{"compound": "RhPdInSn", "space_group": "F4̄3m", "method": "r2SCAN", "calculated band gap E_g [eV]": 0.00}
{"compound": "Mg₈Cu₂Ag", "space_group": "C2/m", "method": "r2SCAN", "V/N [Å³/atom]": 18.8}
{"compound": "Sr₃Al₃TaSi₂O₁₄", "space_group": "P321", "method": "r2SCAN", "dE_g/dP [meV/GPa]": 34.9, "calculated V(dE_g/dV) [eV]": -3.76, "bulk modulus [GPa]": 108}
{"compound": "GaV₂Cl₆", "space_group": "C2/m", "method": "r²SCAN+U+rVV10", "effective mass of electrons [mₑ]": 4.90}
{"compound": "Ag2TeS", "space_group": "P1", "method": "r²SCAN+rVV10", "average Bader volume of Ag [Å3]": 20.7, "average Bader volume of Te [Å3]": 30.1, "average Bader volume of S [Å3]": 23.0}
{"compound": "lutetium pyrogermanate (Lu₂Ge₂O₇)", "space_group": "P1̄", "method": "HSE06", "calculated band gap E_g [eV]": 5.31}
{"compound": "NaMn₂Cr₃S₈", "space_group": "R3m", "method": "HSE06", "calculated smallest valence-to-conduction band separation at the same k-point [eV]": 1.13}
{"compound": "V₃Rh₄Ga", "space_group": "P2₁", "method": "r2SCAN", "smallest vanadium–vanadium separation d_min [Å]": 2.55, "shortest V–Rh bond length [Å]": 2.57, "shortest Rh–Ga bond length [Å]": 2.58, "shortest V–Ga bond length [Å]": 2.60}
{"compound": "Na₅MnO₄", "space_group": "Pmn2₁", "method": "r²SCAN+U", "mean atomic spin moment of manganese including its induced spin density [μ_B]": 4}
{"compound": "PdGe2Te4", "space_group": "R-3m", "method": "r²SCAN+rVV10", "average Bader volume of Pd [Å3]": 18.1, "average Bader volume of Ge [Å3]": 19.5, "average Bader volume of Te [Å3]": 32.2}
{"compound": "Tl₃Mn₂Br₂Cl₅", "space_group": "I4/mmm", "method": "r²SCAN+U+rVV10", "V/N [Å³/atom]": 27.2}
{"compound": "Ru₂AlGe", "space_group": "Pmma", "method": "r2SCAN", "V/N [Å³/atom]": 13.4}
{"compound": "SrLaMnRuO₆", "space_group": "Pc", "method": "r²SCAN+U", "E_form [eV/atom]": -2.58}
{"compound": "Sc2Zr2BiAs", "space_group": "I4mm", "method": "r2SCAN", "R at λ = 450 nm [%]": 38, "R at λ = 550 nm [%]": 44, "R at λ = 633 nm [%]": 50, "R at λ = 650 nm [%]": 49}
{"compound": "NaLi₂AuO₂", "space_group": "Pnnm", "method": "r²SCAN shifted to the HSE06 gap", "long-wavelength limit of the optical refractive index n_∞": 2.07, "electronic contribution to the dielectric constant": 4.27, "optical constant n at 589 nm": 2.15, "birefringence in the long-wavelength limit": 0.124, "optical birefringence at 589 nm": 0.180, "Abbe's number": 17}
{"compound": "Co₅(P₂O₇)₄", "space_group": "P1̄", "method": "HSE06", "maximum absolute site-projected moment within Co spheres [μ_B]": 3.08, "maximum absolute site-projected moment within O spheres [μ_B]": 0.52}
{"compound": "triplite-type Cd₂(PO₄)F", "method": "r2SCAN", "electric field gradient V_zz at P [×10²¹ V/m²]": 0.51, "η of the EFG at P": 0.36, "electric field gradient V_zz at F [×10²¹ V/m²]": 2.80, "η of the EFG at F": 0.40}
{"compound": "PdPtZn₃", "space_group": "Cmcm", "method": "r2SCAN", "number of electrons in occupied 4d states per Pd atom": 9.6, "E_F-referenced center of mass of the occupied Pd 4d partial DOS [eV]": -3.27, "number of electrons in occupied 5d states per Pt atom": 9.4, "E_F-referenced center of mass of the occupied Pt 5d partial DOS [eV]": -3.45, "number of electrons in occupied 3d states per Zn atom": 10, "E_F-referenced center of mass of the occupied Zn 3d partial DOS [eV]": -7.59}
{"compound": "ScTa₂C₂", "space_group": "C2/c", "method": "r2SCAN", "elastic constant C44 [GPa]": 123, "elastic constant C55 [GPa]": 139, "elastic constant C66 [GPa]": 72.1, "elastic constant C15 [GPa]": 15.3, "elastic constant C25 [GPa]": -22.1, "elastic constant C35 [GPa]": 25.1}
{"compound": "Ba₂Cd₂O₂TeSe", "space_group": "P3m1", "method": "r²SCAN+rVV10", "electron DOS mass m_de [mₑ]": 0.27, "effective conduction band density of states (300 K) [per cm³]": 3.4e+18, "splitting between the lowest and second-lowest conduction bands [eV]": 1.21, "effective mass of holes [mₑ]": 0.76, "effective hole mass for density of states calculations [mₑ]": 2.2, "N_v at 300 K [per cm³]": 7.9e+19}
{"compound": "LaIr4Sn6", "space_group": "I-42m", "method": "r2SCAN", "density of states at the Fermi energy including spin-orbit interaction [per eV per atom]": 0.32}
{"compound": "Mn₅Sn", "space_group": "Cmmm", "method": "r²SCAN with spin–orbit coupling", "magneto-crystalline anisotropy energy density K_MCA [MJ/m³]": 0.19, "magnetocrystalline energy [meV per magnetic atom]": 0.023}
{"compound": "Mn3Fe(PO4)4", "space_group": "Pm", "method": "r²SCAN+U", "E_form [eV/atom]": -2.29}
{"compound": "LaZn₃Si₂", "space_group": "C2/m", "method": "r2SCAN", "volume-normalized absorption cross section of a small nanosphere in water (400–700 nm) [μm²/μm³]": 12, "volume-normalized absorption cross section of a small nanosphere in water (700–1350 nm) [μm²/μm³]": 4.2}
{"compound": "TiPd₂Zn₂In", "space_group": "P3̄m1", "method": "r2SCAN", "average Bader volume of Ti [Å3]": 10.9, "average Bader volume of Pd [Å3]": 19.6, "average Bader volume of Zn [Å3]": 13.4, "average Bader volume of In [Å3]": 18.1}
{"compound": "FeCo₇Ir₂", "space_group": "P1̄", "method": "r2SCAN", "average Bader volume of Fe [Å3]": 10.5, "average Bader volume of Co [Å3]": 10.7, "average Bader volume of Ir [Å3]": 16.8}
{"compound": "LiAgTeCl₆", "space_group": "P3̄1c", "method": "r²SCAN+rVV10", "ΔE(VB1–VB2) [eV]": 0.17}
{"compound": "AgPbICl₂", "space_group": "P2₁/m", "method": "r²SCAN+rVV10 shifted to the HSE06 gap", "photon energy hν at the 1 per micron onset of direct absorption [eV]": 2.95, "calculated excess of the optical onset over the energy gap [eV]": 0.06, "photon energy hν at the 10 per micron onset of direct absorption [eV]": 3.56, "589 nm absorption coefficient due to k-conserving transitions [per μm]": 0.00, "photovoltaic efficiency limit of a 0.5 μm film from direct optical transitions [%]": 5.0}
{"compound": "CaRhZn", "space_group": "Pnma", "method": "r2SCAN", "real permittivity ε′ at 633 nm": -3.2, "ε_2 at 633 nm": 18}
{"compound": "CaSnTeO6", "space_group": "P-31c", "method": "r2SCAN", "average Bader volume of Ca [Å3]": 12.5, "average Bader volume of Sn [Å3]": 10.1, "average Bader volume of Te [Å3]": 8.5, "average Bader volume of O [Å3]": 15.0}
{"compound": "KSmGeSe4", "space_group": "P21", "method": "r²SCAN+rVV10", "effective mass of electrons [mₑ]": 1.20}
{"compound": "LiTlO", "space_group": "Pmmn", "method": "r²SCAN+rVV10", "effective mass of electrons [mₑ]": 0.45}